Simulation summary

ilmenite-type ZnSiO3 (R-3), (11-20) surface, 7.1 Å film; DFT (LDA); E_vac − E_CBM: 4.4 eV
Ge₄S₂SeTe(010) (#11), t_film = 3.9 Å; DFT-HSE06; theoretical direct gap E_g,dir: 1.526 eV
aluminium telluride(010) (#9), t_film = 12.7 Å; MGGAC; ionization energy: 5.7 eV
ThPtIn (#189), Pt_Th⁰ center, 27-atom cell, μ_i = μ_i(pure element); DFT-r2SCAN; formation energy E_f: 2.3 eV